{"formula": "rhombohedral InS", "sg": "R-3m", "xc": "r2SCAN and r2SCAN+rVV10", "static εr": 8.7}
{"formula": "beta-Li3AsO4", "xc": "r2SCAN", "static εr": 5.5}
{"formula": "monoclinic CrCuKF6", "sg": "P2_1/c", "xc": "r2SCAN+U and HSE06", "static εr": 7.9}
{"formula": "triclinic Ba2B2O5", "sg": "P-1", "xc": "r2SCAN", "static εr": 9.2}